When stannite-type copper manganese tin selenide (300 K) is calculated with r2SCAN meta-GGA, the cutoff frequency for 50% of the phonon heat transport is 26 1/cm and the cutoff frequency for 90% of the phonon heat transport is 70 1/cm.
When Mn2RhSe4 (#8) (600 K) is calculated with r2SCAN meta-GGA, the cutoff frequency for 50% of the phonon heat transport is 48 1/cm and the cutoff frequency for 90% of the phonon heat transport is 102 1/cm.
When ordered Ba0.5Sr0.5Te (#123) (300 K) is calculated with r²SCAN+rVV10, the cutoff frequency for 50% of the phonon heat transport is 51 1/cm and the cutoff frequency for 90% of the phonon heat transport is 80 1/cm.
We ran r2SCAN meta-GGA on alpha-NaTiO(PO4) (300 K) and found that its cutoff frequency for 50% of the phonon heat transport is 124 1/cm and its cutoff frequency for 90% of the phonon heat transport is 691 1/cm.
We ran r2SCAN meta-GGA on PrB2O4Cl (#2) (300 K) and found that its cutoff frequency for 50% of the phonon heat transport is 105 1/cm and its cutoff frequency for 90% of the phonon heat transport is 788 1/cm.
When Bi2CuO4 (P4/ncc) (at 600 K) is calculated with r2SCAN meta-GGA, the cutoff frequency for 50% of the phonon heat transport is 36 1/cm and the cutoff frequency for 90% of the phonon heat transport is 130 1/cm.
When Cr2VS4 (#8) (300 K) is calculated with r2SCAN meta-GGA, the cutoff frequency for 50% of the phonon heat transport is 78 1/cm and the cutoff frequency for 90% of the phonon heat transport is 156 1/cm.
We ran r2SCAN meta-GGA on CrP2O8 (#15) (300 K) and found that its cutoff frequency for 50% of the phonon heat transport is 89 1/cm and its cutoff frequency for 90% of the phonon heat transport is 257 1/cm.
We ran r2SCAN meta-GGA on YScO2S (P4mm) (at 600 K) and found that its cutoff frequency for 50% of the phonon heat transport is 76 1/cm and its cutoff frequency for 90% of the phonon heat transport is 306 1/cm.
We ran r²SCAN+rVV10 on Ca2SnBr6 (P-31m) (at 300 K) and found that its cutoff frequency for 50% of the phonon heat transport is 32 1/cm and its cutoff frequency for 90% of the phonon heat transport is 78 1/cm.
When FeGa3 (P42/mnm) (at 600 K) is calculated with r2SCAN meta-GGA, the cutoff frequency for 50% of the phonon heat transport is 51 1/cm and the cutoff frequency for 90% of the phonon heat transport is 174 1/cm.
We ran r2SCAN meta-GGA on Cs3Ta(O2)4 (cesium tetraperoxotantalate) (#121) (300 K) and found that its cutoff frequency for 50% of the phonon heat transport is 31 1/cm and its cutoff frequency for 90% of the phonon heat transport is 81 1/cm.